First-principles data

gas-phase reaction CH3C(CH2)NC(CH3)NC(CH3)CH3 → CH3C(CH2)NCNC(CH3)CH3 + CH3 / rev-vdW-DF2//PBE0-D3(BJ) (remark: not checked against measurements) / reaction enthalpy at 298 K 316.4 kJ/mol
a-HfO₂ functionalized with OH at 6.7 groups/nm², Hf atom (bonded to 4 Cl, and to 2 O of the surface) of intact adsorbed HfCl4, coverage 0.84 per nm² / r2SCAN ΔSCF on r2SCAN+rVV10 geometries (remark: not checked against measurements; one small patch, and a learned potential made the glass; less sure for a transition metal in a compound) / core-level Hf 4f7/2 binding-energy shift (relative to Hf bonded to 4 Cl in gaseous HfCl4) -2.50 eV / initial-state part of the Hf 4f7/2 shift (relative to Hf bonded to 4 Cl in gaseous HfCl4) -1.44 eV / final-state (screening) part of the Hf 4f7/2 shift (relative to Hf bonded to 4 Cl in gaseous HfCl4) -1.06 eV
amorphous phase of In-Ga-Zn-O with 4:1:1 cation stoichiometry, H atom (neighbours Zn at 1.75 Å (which has 3 O), In at 1.90 Å (5 O); nearest O at 2.61 and 2.67 Å) at an O vacancy holding two H (charge 0; as two H on metals; the missing O was bonded to 2 In, 1 Ga and 1 Zn; nearest metals Ga at 2.0 Å, In at 2.4 Å, Zn at 2.4 Å, In at 2.5 Å and In at 3.2 Å) / HSE06 on r2SCAN geometries (remark: such values missed their lab check, which had only other elements; a learned potential made the glass) / quadrupole coupling C_Q of ²H 0.068 MHz / field-gradient asymmetry η 0.07
amorphous phase of In-Ga-Zn-O with 4:2:3 cation stoichiometry, In atom (bonded to 7 O; 3.69 Å from the defect) at an O vacancy holding one H (charge +1; as H on metal; the missing O was bonded to 2 In and 2 Zn; nearest metals Zn at 1.8 Å, Zn at 1.9 Å, In at 2.0 Å, In at 2.6 Å and In at 3.7 Å) / r²SCAN (remark: not checked against measurements; a learned potential made the glass; without the cell's charged background, about 0.2 eV higher per unit of positive charge; with the core hole its sign may differ) / initial-state In 1s binding-energy shift (relative to its element's mean in the defect-free film) 0.70 eV / initial-state In 1s binding-energy shift (relative to the same atom without the defect) 0.00 eV
C dangling bond (three Si back bonds) near the interface of SiO₂ with the polar faces of 4H-SiC, 0.8 Å into the 4H-SiC from interface 2, the C face, (000-1), of 4H-SiC against SiO2, total charge 0, reaction: C• + H2O → C-OH + H / r2SCAN+rVV10 + transition-state theory with a kT/h prefactor (remark: one path at one site in one model; the released atom ends up bonded, not free; an end point may not be fully relaxed; not checked against measurements) / log10 of the zero-point-corrected reverse rate per second (at 125 °C) 5.4 / log10 of the zero-point-corrected reverse rate per second (at 400 °C) 8.7
Ruddlesden-Popper form of Sr₂TiO₄, (001) film clamped to the lattice of SrMoO3, space group Fmm2 / PBEsol (remark: not checked against measurements; its symmetry isn't settled) / strain energy relative to the stress-free cell 61.4 meV per formula unit / mean in-plane stress (positive if tensile) 4.7 GPa / imposed biaxial strain (positive if tensile) 2.04 %
the gas-phase reaction SiCl3OCH3 → SiHCl3 + HCHO / r2SCAN+rVV10//PBE0-D3(BJ) / reaction enthalpy at 298 K 208.9 kJ/mol
H-terminated Si(100)-(2×1), one H per dimer atom, etch step (*Si)SiF3 + H2O(g) → *SiH + SiF3(OH)(g) (H2O breaking the last Si-Si back bond; once the site has reacted with 2 HF), 1.18 nm² cell / transition-state theory on ωB97M-V//r2SCAN+rVV10 (remark: r2SCAN+rVV10 missed its lab check on barriers) / log10 of the rate of crossing the barrier in s⁻¹ (from the gas at 1 Torr, per free site, 25 °C) -20.0 / log10 of the rate of crossing the barrier in s⁻¹ (from the gas at 1 Torr, per free site, 250 °C) -10.5 / log10 of the rate of crossing the barrier in s⁻¹ (from the gas at 1 Torr, per free site, 600 °C) -5.2 / log10 of the rate constant of crossing the barrier in s⁻¹ (from the adsorbed state, 25 °C) -14.2 / log10 of the rate constant of crossing the barrier in s⁻¹ (from the adsorbed state, 250 °C) -3.2
ionizing collision of an electron with a free WCl₂Br₂ molecule producing WClBr₂ + Cl⁺ + 2e / ωB97M-V//ωB97X-D3(BJ) (remark: not checked against measurements) / thermochemical threshold energy at 0 K 16.82 eV
cluster of 3 molybdenum atoms on the tungsten (110) surface with half a monolayer of oxygen ordered (2×1) in threefold hollow sites, lowest form found, including any reaction with the surface / r2SCAN+rVV10 (remark: this method missed its lab check; it reacts with the surface, and a lower structure may well be missing) / binding energy per atom against isolated adatoms (positive if bound) 1.49 eV / energy per atom relative to the bulk metal 0.87 eV / binding energy per atom against free atoms (positive if bound) 5.12 eV
perovskite (BaTiO₃)_8 containing 4 substitutional Ca at Ba positions, one quasi-random cell, stress-free, space group Pmm2, pseudocubic axes a ≤ b ≤ c, single domain at 0 K and fixed strain / r2SCAN+rVV10 with PBEsol's Born charges and ε∞ (remark: this method missed its lab check; the perovskite cell's tilts and polarity may come from its cation order; the cell is polar, so this may be a frozen ferroelectric's response) / permittivity between fields of ±1 MV/cm (along b) 127 / polarization induced by 1 MV/cm (along b) 11.16 μC/cm² / energy density stored at 1 MV/cm (along b) 5.08 J/cm³
gaseous Rh(dmae), name: (2-dimethylaminoethoxo)rhodium / binary-encounter-Bethe (BEB) theory on Hartree-Fock orbitals with an ωB97M-V threshold (remark: not checked against measurements; Hartree-Fock's electronic state may differ from DFT's; a ground state's spin is unsure; spin-contaminated) / total electron-impact ionization cross section at 50 eV 19.3 Å² / total electron-impact ionization cross section at 70 eV 20.7 Å² / total electron-impact ionization cross section at 100 eV 20.5 Å² / total electron-impact ionization cross section at 200 eV 16.7 Å² / total electron-impact ionization cross section at 500 eV 10.1 Å² / total electron-impact ionization cross section at 1000 eV 6.16 Å²
the gas-phase reaction Zn(iPr)2 + HF → Zn(iPr)F + C3H8 / transition-state theory on ωB97M(2)//PBE0-D3(BJ) (remark: not checked against measurements; the barrier from the reactants' complex may be much higher) / log10 of the rate per molecule in s⁻¹ under 100 Pa of the co-reactant (200 °C) -1.2 / log10 of the rate per molecule in s⁻¹ under 100 Pa of the co-reactant (300 °C) -0.5 / log10 of the rate per molecule in s⁻¹ under 100 Pa of the co-reactant (400 °C) 0.0
monoclinic ordered Hf₀.₅Zr₀.₅O₂ (Pc), Cu at the Hf position (Cu(Hf)), polar orthorhombic phase, Hf and Zr in alternate (001) planes, charge -2, spin 1/2, about C1 symmetry, nucleus: O with 1 Cu at 1.99 Å, 1 Hf at 2.08 Å and 1 Zr at 2.09 Å, 1.99 Å from the atom with the most spin, mean of 2 alike / r2SCAN on HSE06 geometries / net spin on the atom (in its Voronoi cell) 0.080 electrons
an isolated pair of neutral Ti and Sn atoms, lowest electronic state found, head-on collision, by centre-of-mass energy / scalar-relativistic ωB97M-V (remark: not checked against measurements) / distance of closest approach (at 1000 eV) 0.607 Å / distance of closest approach (at 3000 eV) 0.4203 Å
electron-impact dissociative attachment of Hf(O)H₂ gas forming HfH₂ and O⁻ / ωB97M-V//ωB97X-D3(BJ) (remark: not checked against measurements; spin-contaminated) / thermochemical threshold energy at 0 K 6.32 eV